Simulation summary

## tetragonal Y2Ru4Ge3P (#99)
r2SCAN results
interband ε2 at 3 eV: 10
interband ε2 at 5 eV: 8.4

## rhombohedral silver bismuth selenide (Ag3BiSe3) (#161)
r2SCAN+rVV10 shifted to the HSE06 gap results
ordinary refractive index at 589 nm: 4.16
real part of the refractive index for E ∥ c at 589 nm: 4.33

## CsDy2Cu3S5 (Cmcm)
r2SCAN results
VB1–VB2 splitting: 0.04 eV

## monoclinic sodium lithium neptunium selenide (Na2LiNp3Se6) (#12)
r2SCAN+rVV10 results
absolute difference between majority- and minority-spin VBM energies: 1.71 eV
absolute difference between majority- and minority-spin CBM energies: 0.60 eV

## Rb2NaNbS4 (P-1)
r2SCAN+rVV10 results
bulk modulus B0: 21 GPa

## monoclinic iron palladium phosphide (Fe3PdP8) (#10)
r2SCAN results
volume scaling exponent of the magnetic moment: 2.30
bulk modulus B: 162 GPa

## RuRhGaGe (F-43m), 99Ru Mössbauer spectrum
r2SCAN results
Ru Mössbauer shift δ (w.r.t. Ru metal): -0.68 mm/s
e²qQ for Ru: 0.00 mm/s

## MgNi2Zn2 (P4/mbm)
r2SCAN results
absolute value of the nuclear quadrupole coupling constant of nickel: 5.45 MHz
highest Ni NQR frequency: 2.75 MHz
Vzz(Zn): -3.26 ×10²¹ V/m²
η of the EFG at Zn: 0.14
absolute value of the nuclear quadrupole coupling constant of zinc: 9.61 MHz
highest Zn NQR frequency: 2.87 MHz

## monoclinic calcium manganese chloride (Ca5MnCl12) (#12)
r2SCAN+U+rVV10 results
in-plane me*: 2.6 m_e
electron DOS effective mass: 4.8 m_e
effective density of states at the conduction band edge at 300 K: 2.6e+20 cm^-3
energy distance to the next-lowest conduction band with the same spin orientation: 0.00 eV
ΔE from CBM to opposite-spin CBM: 0.25 eV
hole DOS effective mass: 20 m_e

## cubic lithium iron chromium oxide (LiFeCr4O8) (#216)
r2SCAN+U results
NN Fe–O separation: 1.91 Å
NN Cr–O separation: 1.95 Å
NN Li–O separation: 1.97 Å

## triclinic Na3Li3Fe2(CO3)2(PO4)2 (#1)
r2SCAN+U results
Bader partial charge averaged over Na sites: 0.89 e
Bader partial charge averaged over Li sites: 0.91 e
Bader partial charge averaged over Fe sites: 1.51 e
Bader partial charge averaged over C sites: 2.34 e
Bader partial charge averaged over P sites: 3.87 e
Bader partial charge averaged over O sites: -1.49 e

## monoclinic Ca3Ge3Si (#12)
r2SCAN results
CIE 1976 lightness: 72
CIELAB a*: 0.00
color parameter b*: -2
C* value in CIELAB color space: 2

## Y2Co2Sn (Cmmm)
r2SCAN results
V/N: 20.9 Å³ per atom

## orthorhombic intermetallic TaFeCoPt (#47)
r2SCAN results
interband ε2 at 0.5 eV: 14
interband ε2 at 0.75 eV: 14
interband ε2 at 1 eV: 20
interband ε2 at 1.25 eV: 28
interband ε2 at 1.5 eV: 35
interband ε2 at 2 eV: 38

## Ti3CrPd12 (P4/mmm)
r2SCAN results
Ti 3d contribution to N(EF) in states per eV per Ti atom: 0.54
Cr 3d contribution to N(EF) in states per eV per Cr atom: 1.42
Pd 4d contribution to N(EF) in states per eV per Pd atom: 0.22

## orthorhombic lutetium cobalt phosphide (LuCo5P3) (#62)
r2SCAN results
formation energy from the elements: -0.78 eV/atom